bare Cu(111), reaction BuNH2 → C4H10N* + H* (by N-H scission; BuNH2 = butylamine), 0.88 nm² cell by r2SCAN+rVV10 -> transition-state Bader charge of the reacting N atom -1.05 e, transition-state Bader charge of the reacting H atom -0.04 e
amorphous 5:1:3 indium-gallium-zinc oxide, H atom (neighbours In at 2.00 Å (which has 5 O), In at 2.05 Å (5 O), In at 2.29 Å (5 O); nearest O at 2.45 and 2.50 Å) at interstitial H (charge -1; as H on metal; nearest metals In at 2.0 Å, In at 2.1 Å, In at 2.3 Å, Zn at 2.8 Å and Ga at 3.4 Å) by r2SCAN (remark: such values missed their lab check, which had only other elements; a learned potential made the glass; usually not the lowest form at this charge) -> C_Q(²H) 0.022 MHz, quadrupolar asymmetry parameter ηQ 0.81
monoclinic InGaZnO4 (P2/m, No. 10), lithium substitutional on zinc (Li_Zn), Ga and Zn ordered in rows, charge 0, spin 1/2, about C1 symmetry, nucleus: O with 1 Ga at 1.91 Å, 1 Li at 2.03 Å and 1 Zn at 2.03 Å, with the most spin by HSE06 -> l = 1 component of the spin population in the atom's PAW sphere 0.678 electrons
CH2 adsorbed on Si(100)-(2×1) with one OH and one H per dimer, all OH on the same side of the row, coverage 0.85 per nm², reacted: its C on 2 Si, inserted into a surface bond, and in the surface 1 Si-Si bond opened by HSE06-D3//r2SCAN+rVV10 (remark: not checked against measurements; other products may be lower) -> reactive adsorption energy from the gas (negative if exothermic) -5.03 eV
CuSe2 (Pa-3), r2SCAN structure by PBEsol + Boltzmann transport with a constant mean free path (remark: the same calculation in r2SCAN missed its lab check) -> low-field ordinary Hall constant at 295 K (positive if hole-like) 1.93 ×10⁻¹⁰ m³/C
Na atom inserted into amorphous ZrO2, +1 charge state, Fermi level at the middle of the gap, averaged over supercells using the most stable site in each by DD-PBE0 on r2SCAN geometries (remark: not checked against measurements; a learned potential made the glass) -> solution energy relative to a free Na atom -3.32 eV
H_i in a-In-Ga-Zn-O (In:Ga:Zn = 10:1:1), number of atoms: 177, sample index: 4 by DD-PBE0 + transition-state theory with r2SCAN prefactors (remark: a learned potential made the glass; the activation energy is too high, to judge by measurements) -> lg(D / cm² s⁻¹) at 100 °C for q = +1 -21.6, lg(D / cm² s⁻¹) at 200 °C for q = +1 -17.5, lg(D / cm² s⁻¹) at 300 °C for q = +1 -14.9, lg(D / cm² s⁻¹) at 400 °C for q = +1 -13.0
a-SrTiO3, reaction Sr-O + H2O → Sr-OH + H-O of one molecule with one Sr-O bond, at one 2.76 Å bond chosen for a low-lying TS, where the attacked Sr has 7 O neighbors and the leaving O has 2 Ti and 2 Sr, at 93°, 95° and 135° to the bond by r2SCAN on r2SCAN+rVV10 geometries (remark: barely checked against measurements; a learned potential made the glass; other bonds change too; probably about 0.2 eV too low, to judge by coupled cluster on molecules; the search is unsure in glasses with a metal; the attacked bond doesn't fully break) -> energy of the activated complex relative to the free gas and the bare glass -0.49 eV, activation barrier ΔE‡ referenced to the molecule's most stable precursor state at the bond 0.24 eV
Al0.75Sc0.25N with 18.8% cation-site Si doping compensated by 6.25% cation-site vacancies in the layered-hexagonal (h-BN-type) phase, layers held planar, no applied stress, one SQS realization with cell contents Al24Sc12Si9N48 by HSE06 on r2SCAN+rVV10 geometries (remark: not checked against measurements) -> ΔEv relative to wurtzite (anion alignment) 0.50 eV, conduction band minimum relative to that of the wurtzite phase, anion-aligned -0.17 eV
wurtzite AlN:Mg,Zr (25 cation% Mg, 25 cation% Zr, dopants filling adjacent basal cation planes sequentially), unstrained Al24Mg12Zr12N48 supercell by LDA (remark: not checked against measurements) -> lattice parameter a 3.250 Å, lattice parameter c 5.204 Å
amorphous Ga-Zn oxide (Ga:Zn = 2:1), O atom (bonded to 3 Ga; 2.70 Å from the defect) at an O vacancy holding one H (charge -1; as H on metal; the missing O was bonded to 3 Ga; nearest metals Ga at 1.4 Å, Ga at 1.6 Å, Ga at 2.2 Å, Ga at 3.4 Å and Zn at 3.4 Å) by LAK on r2SCAN geometries (remark: such values missed their lab check; a learned potential made the glass; metals trap two of the electrons, and in HSE06 such forms are almost never as stable as charge +1) -> NQCC C_Q for ¹⁷O 4.55 MHz
CH2CHCH2/IrAl(110) with mixed Al/Ir termination by optB88-vdW//rev-vdW-DF2 (remark: the same calculation in rev-vdW-DF2 missed its lab check) -> ΔE_form (ref. CH4(g) and H2(g)) 2.01 eV
cleavage of hydrogen from surface-bound C2H2, with CHC and H both staying adsorbed, on Al3Ta(110) terminated by aluminum by harmonic transition-state theory on r2SCAN+rVV10//rev-vdW-DF2 (remark: the same calculation in rev-vdW-DF2 missed its lab check on barriers) -> decadic logarithm of the forward rate coefficient in s⁻¹ at 200 °C 1.2, decadic logarithm of the forward rate coefficient in s⁻¹ at 300 °C 3.3, decadic logarithm of the forward rate coefficient in s⁻¹ at 400 °C 4.8, log10(k_rev/s⁻¹) at 300 °C, per site at unit coverages 7.4, log₁₀ of the surface reaction probability per collision from the gas phase at 300 °C 0.0
wz-Ga0.75Sc0.25N with a cation-site In concentration of 8.33%, σ = 0, monodomain, single SQS configuration, Ga32Sc12In4N48 by r2SCAN (remark: the same calculation in r2SCAN+rVV10 missed its lab check) -> piezoelectric strain coefficient d33 8.8 pm/V, piezoelectric strain coefficient d31 -3.6 pm/V, piezoelectric strain coefficient d15 -3.5 pm/V, d33,f piezo coefficient of a clamped thin film (c-axis direction) 5.59 pm/V
amorphous SiO2 with 4.1 OH per 100 Å² of surface, reaction O-H* + Mo(C6H6)2 → O-Mo(C6H6)(C6H6·H)* at a full inhibitor layer of acetic acid (bound by AcOH + OH* → C2H3O2* + H2O; 3.4 per nm²), at a gas pressure of 10 Pa, in a 1.45 nm² simulation cell by transition-state theory on rev-vdW-DF2//r2SCAN+rVV10 (remark: not checked against measurements; a structure isn't fully relaxed; one patch of a glass that a learned potential made; the product can fall back, so it assumes a further step that takes 1 s; the slab has a lower form; with estimated vibrations) -> log10(r_net / s⁻¹) per site at 150 °C, competing reactions neglected -31.1, log10(r_net / s⁻¹) per site at 250 °C, competing reactions neglected -27.9, log10(r_net / s⁻¹) per site at 350 °C, competing reactions neglected -25.6
gaseous Sn(O)Me, name: methyloxotin by ωB97M-V//ωB97X-D3(BJ) (remark: spin-contaminated) -> contribution of tin 5p atomic orbitals to the molecular orbital that loses an electron on vertical ionization 33 %, contribution of carbon 2p atomic orbitals to the molecular orbital that loses an electron on vertical ionization 28 %, contribution of tin 5s atomic orbitals to the molecular orbital that loses an electron on vertical ionization 24 %, contribution of oxygen 2p atomic orbitals to the molecular orbital that loses an electron on vertical ionization 6 %, RMS radius of the vertically ionized orbital 1.9 Å
CH3 on Ru(10-11) by rev-vdW-DF2 -> adsorption-induced change in zero-point energy 0.08 eV, adsorbate net charge from Bader charge analysis -0.29 e, work function shift on adsorption at 1 adsorbate per 0.93 nm² -0.40 eV, largest harmonic frequency of the adsorbed species 2820 cm-1
amorphous sp²-bonded BN, reaction B-N + HF → B-F + H-N of one molecule with one B-N bond, at one 1.46 Å bond picked as typical, with the attacked B bonded to 3 N, and the leaving N to 3 B at angles of 121° and 129° to the bond, at the transition state by r2SCAN+rVV10 (remark: the glass is a bond-switching model) -> imaginary normal-mode frequency with the remainder of the glass matrix immobilized 1024 cm-1, d(B–N) between the attacked and leaving atoms 1.58 Å, distance between the attacked B and the F of the molecule 1.76 Å, interatomic distance between the reacting molecule's F and the migrating H 1.14 Å, distance between the leaving-group nitrogen and the transferring hydrogen 1.35 Å
zinc-blende AlAs (F-43m), C on Al's site, charge -1, no free-carrier scattering by PBEsol (partly with r2SCAN force constants) + T-matrix and Boltzmann transport (remark: the same calculation in r2SCAN missed its lab check on dopants that give free carriers; the defect's scattering is probably a little low; from a small supercell, whose images affect the defect strongly) -> number density of defects degrading the 300 K lattice thermal conductivity by 10% 1e+19 per cm³, number density of defects degrading the 300 K lattice thermal conductivity by 50% 1.2e+20 per cm³
clean α-Al2O3(0001), C atom (bonded to H, C and S; C-C 1.36 Å, C-S 1.71 Å) of intact adsorbed thiophene, adsorption density 0.73 nm⁻² by PBEsol ΔSCF on r2SCAN+rVV10 geometries (remark: its lab check passed, but had no case like this) -> carbon 1s ionisation energy referred to the adsorbate-free surface's vacuum level after calibration against a single measured line 290.81 eV
amorphous 3:2:1 indium-gallium-zinc oxide, Ga atom (neighbours O at 1.82, 1.93, 1.95, 1.99 and 2.02 Å; nearest metal Zn at 2.82 Å; 6.59 Å from the defect) at interstitial H (charge 0; as H on metal; nearest metals Ga at 1.8 Å, In at 2.0 Å, Zn at 2.4 Å, In at 2.5 Å and Ga at 2.8 Å) by HSE06 on r2SCAN geometries (remark: a learned potential made the glass; the structure isn't a minimum in HSE06; this form is never the stable one in HSE06) -> s-like net spin within the atom's PAW radius -0.002 electrons, p contribution to the atom's net spin in its projector augmented-wave (PAW) sphere -0.003 electrons, d-orbital spin population in the atom's PAW sphere 0.000 electrons
wz-Al0.67Sc0.33N with a cation-site Y concentration of 8.33%, (0001) film, in-plane biaxial strain 0%, a single quasi-random Al28Sc16Y4N48 configuration by r2SCAN+rVV10 -> effective CN of N 3.7, mean bond length around N 1.970 Å
gas-phase reaction Pt(dmamp)2 → Pt(dmamp) + dmamp, dmamp: 1-dimethylamino-2-methyl-2-propoxo by PBE0-D3(BJ) -> d(Pt-O) to the leaving ligand in the reactant 2.000 Å, d(Pt-N) to the leaving ligand in the reactant 2.045 Å, overall Wiberg-Mayer bond order between the leaving ligand and the rest of the complex 0.91, QTAIM charge of the leaving ligand in the reactant -0.39 e, De to unrelaxed fragments 567 kJ/mol
F⁻ formation from gaseous CoF3 by electron-induced ion-pair dissociation, leaving CoF2⁺ by r2SCAN-D4//ωB97X-D3(BJ) (remark: not checked against measurements) -> thermochemical threshold at 0 K 10.91 eV
fluorinated w-ZnO(10-10) (11.9 F/nm²), reaction Zn* + THF(g) → Zn(THF)* at a top Zn atom (originally bonded to 4 F and 1 O), 1.34 nm² surface cell by RPBE//r2SCAN+rVV10 (remark: not checked against measurements; the surface is metastable, as it has a lower form) -> reaction energy of the ligand uptake step 0.23 eV
clean (110) surface of tungsten, H2 adsorbed on a full inhibitor layer of aniline (bound by aniline → C6H6N* + ½ H2; 2.0 per nm²), at a gas pressure of 10 Pa, in a 1.48 nm² simulation cell by transition-state theory on r2SCAN+rVV10 (remark: this method missed its lab check on layers' densities and losses; includes a rearrangement of the surface; the adsorbed molecule has a nearly broken bond) -> log10(equilibrium coverage) of the molecularly adsorbed species at 250 °C, as a fraction of sites and with reactions neglected -6.6
CoSi2 (Fm-3m), fluorite-type structure, under a constant hydrostatic tension of 2 GPa, in tension along [111], other stresses relaxed, stress and strain counted from the hydrostatic state by RPBE -> true axial stress σt under 9.4% tensile strain 9.46 GPa, true axial stress σt under 10% tensile strain 9.80 GPa, true axial stress σt under 12.5% tensile strain 13.7 GPa, true axial stress σt under 15% tensile strain 17.6 GPa, true axial stress σt under 17.5% tensile strain 21.0 GPa, true axial stress σt under 20% tensile strain 23.7 GPa
cubic Li2AuGe (F-43m, No. 216), r2SCAN lattice parameters and atomic positions by r2SCAN with spin–orbit coupling + Boltzmann transport with a constant mean free path (remark: not checked against measurements) -> three-axis-averaged transverse orbital Δρ/ρ(0) at Bℓ = 100 T nm (ℓ the mean free path) 0.57 %, three-axis-averaged transverse orbital Δρ/ρ(0) at Bℓ = 1000 T nm (ℓ the mean free path) 20 %, longitudinal Lorentz-force magnetoresistance Δρ/ρ0 (three-axis mean, B × mean free path = 100 T nm) 0.59 %, longitudinal Lorentz-force magnetoresistance Δρ/ρ0 (three-axis mean, B × mean free path = 1000 T nm) 16 %
amorphous In-Ga-Zn oxide (In:Ga:Zn = 4:1:1), O atom (of a hydroxyl; neighbours Ga at 1.96 Å (which has 4 O), In at 2.28 Å (5 O), In at 2.35 Å (5 O); H at 0.972 Å; 0.97 Å from the defect) at interstitial H (charge +1; as a hydroxyl; nearest metals Ga at 2.4 Å, In at 2.7 Å, In at 2.7 Å, Ga at 2.9 Å and Ga at 3.1 Å) by LAK ΔSCF on r2SCAN geometries (remark: a learned potential made the glass; without the cell's charged background, about 0.2 eV higher per unit of positive charge) -> O 1s core-level binding energy shift relative to the O average in the defect-free film 2.51 eV
amorphous 2:1:1 indium-gallium-zinc oxide, O atom (bonded to 2 In and 1 Ga at 1.84 to 2.17 Å), defect-free, melt-quenched sample 1 by HSE06 on r2SCAN geometries (remark: such values missed their lab check; a learned potential made the glass) -> NQCC C_Q for ¹⁷O 6.23 MHz
cubic InP (F-43m, No. 216), phosphorus–indium divacancy (V_P–V_In), charge -1, spin 1/2, about C3v symmetry, nucleus: In with 4 P at 2.55 to 2.58 Å, 4.06 Å from the atom with the most spin, mean of 3 alike by PBEsol on HSE06 geometries (remark: this charge is never the stable one; the isotropic part lacks core polarization) -> isotropic part of the ¹¹⁵In hyperfine interaction 53.6 MHz, b(¹¹⁵In) (A∥ = a + 2b) 3.34 MHz
gas-phase reaction HfCp2Cl2 + Si(O)(OSiH3)2 → Hf(OSi(OSiH3)2(cyclo[CHCHCHCHCH]))CpCl2, second reactant: a molecular model of a silanone, which is an Si=O; surface modeled: silica by ωB97M-V//ωB97X-D3(BJ) (remark: not checked against measurements) -> enthalpy change of the reaction at 298 K -243.2 kJ/mol, ΔGr at 1 bar and 100 °C -174.3 kJ/mol, ΔGr at 1 bar and 200 °C -154.4 kJ/mol, ΔGr at 1 bar and 300 °C -134.4 kJ/mol, ΔGr at 1 bar and 400 °C -114.5 kJ/mol